With r2SCAN+rVV10, we obtain for a single Cu adatom on Ru(0001) covered by one pseudomorphic Ir layer (remark: this method missed its lab check on metal adatoms; the added element's arrangement is assumed) an adsorption energy relative to the free atom (negative = bound) of -3.567 eV.
With RPBE on rescaled rev-vdW-DF2 geometries, we obtain for Mo in place of one Si atom in the top plane of the Si-terminated tetragonal WSi2(112) surface (remark: the same calculation in rev-vdW-DF2 missed its lab check on pure metals) a substitutional formation energy E_form (Mo supplied by solid molybdenum, Si removed to solid silicon) of 1.78 eV and a segregation energy E_seg with respect to the same type of site at a depth of 4.4 Å (negative if this site is favoured) of -0.22 eV.
With transition-state theory with Eckart tunneling on r2SCAN-D4//ωB97X-D3(BJ), we obtain for the gas-phase reaction Al(CH3CH(CH3)O)(CH3)2 + SiH3OH → Al(CH3CH(CH3)O)(OSiH3)(CH3) + CH4 (second reactant: a molecular model of a lone silanol, in its smallest model; surface modeled: silica) (remark: not checked against measurements; overstated, as the saddle lies below the reactants) a log10 k_HPL at 100 °C (k in cm³/molecule/s) of -11.4, a log10 k_HPL at 200 °C (k in cm³/molecule/s) of -12.4, a log10 k_HPL at 300 °C (k in cm³/molecule/s) of -12.9 and a log10 k_HPL at 400 °C (k in cm³/molecule/s) of -13.3.
With ωB97M-V//PBE0-D3(BJ), we obtain for the gas-phase reaction GeMe3(nBu) → GeHMe3 + C4H8 (C4H8: 1-butene) (remark: not checked against measurements) a reaction enthalpy at 298 K of 107.6 kJ/mol, a G(products) − G(reactants) at 298 K and 1 bar of 60 kJ/mol, a G(products) − G(reactants) at 500 K and 1 bar of 24 kJ/mol and a G(products) − G(reactants) at 700 K and 1 bar of -11 kJ/mol.
Calculations on a metal-ferroelectric-metal stack of (001)-oriented P4mm BaTiO3 and Pt(001) electrodes at zero bias (16 cation planes thick, ending in TiO2 below and BaO above, fcc Pt strained to fit the film, abrupt single-domain model, polarized toward the top interface, reached by spontaneous reversal from the opposite polarity, planes counted from the interface that the polarization points away from) with r2SCAN+rVV10 (remark: not checked against measurements) yield a layer-resolved density of states at E_F for cation layer 13 of 0.00063 per eV per cation, a layer-resolved density of states at E_F for cation layer 14 of 0.00013 per eV per cation, a layer-resolved density of states at E_F for cation layer 15 of 0.010 per eV per cation and a layer-resolved density of states at E_F for cation layer 16 of 0.016 per eV per cation.
With r2SCAN+rVV10, we obtain for a hexagonal wurtzite Ga0.67Sc0.33N(0001) slab between the Ta-terminated (111) surfaces of two TaN electrodes shorted together (8 cation planes thick, ordered alloy with zigzag chains of the rarer cation, rock-salt TaN strained to fit the film, single domain) (remark: not checked against measurements; the electrode is strained by up to 6.5%; an interface reacted) a fraction of the bulk out-of-plane polarization retained at the center of the film of 98 %.
Calculations on SiClI* → SiI* + Cl* on the Si-terminated TaSi2(10-12) surface with harmonic transition-state theory on optB88-vdW//rev-vdW-DF2 (remark: the same calculation in rev-vdW-DF2 missed its lab check on barriers) yield a 200 °C forward rate constant, log10(k/s⁻¹) of 8.7, a 300 °C forward rate constant, log10(k/s⁻¹) of 9.4, a 400 °C forward rate constant, log10(k/s⁻¹) of 9.9 and a log10 of the backward rate constant in site⁻¹ s⁻¹ at 300 °C and unit coverages of 3.9.
With RPBE//rev-vdW-DF2, we obtain for the reaction SiH3OC(CH3)(CHC(CH3)(O))* → acac* + SiH3* on Rh(111) (acac: acetylacetonate) (remark: a lower, chelated state may have been missed; the barrier may be far too high, as the path may not begin at the reactant's lowest pose; it probably has a faster way to split; no saddle was found on the path; a reactant or product has no intact minimum; further bonds break past the saddle; the reactant is unbound in this method, so this means little; the top lies below the separated reactants or products) an activation energy along the proposed path, from the adsorbed reactant of -0.13 eV.
Calculations on Zr(NMe2)4 adsorbed on hydroxylated anatase TiO2(001), with 4.7 terminal OH per nm² (coverage 0.78 per nm², reacted: ZrC8H26N4 (with H2 from the surface, on O)) with rev-vdW-DF2//r2SCAN+rVV10 (remark: not checked against measurements; the real surface's reconstruction is left out; other products may be lower) yield a ΔE_ads, reactive, from the gas phase (exothermic < 0) of -3.33 eV.
Calculations on a Zn atom (bonded to 4 O; to 5 O without the defect; 2.13 Å from the defect) at an O vacancy (charge 0; the missing O was bonded to 2 In and 1 Zn; nearest metals In at 1.7 Å, In at 1.9 Å, Zn at 2.1 Å, In at 3.4 Å and In at 3.5 Å) in a-InGaZnO (In:Ga:Zn = 10:1:1) with r2SCAN (remark: such values missed their lab check; a learned potential made the glass; it may ionize in a larger cell) yield a ⁶⁷Zn C_Q of 19.1 MHz and an asymmetry parameter η of the electric field gradient tensor of 0.80.
With r2SCAN+rVV10, we obtain for a free-standing wurtzite (P6_3mc) AlN(0001) slab with 10 cation layers (2×2 cell, with 1 × (N³⁻ added on the positive face and N³⁻ taken off on the negative face) per 33 Å² cell) (remark: not checked against measurements) a separation of cation layers 7 and 8 (layer 1 at the face with positive polarization charge) of 2.483 angstrom, a separation of cation layers 8 and 9 (layer 1 at the face with positive polarization charge) of 2.485 angstrom and a separation of cation layers 9 and 10 (layer 1 at the face with positive polarization charge) of 2.459 angstrom.
Calculations on an isolated neutral Ge–I atom pair (lowest electronic state found, spin-unrestricted) with scalar-relativistic r2SCAN yield a 2M_S at R = 2.2 Å of 1.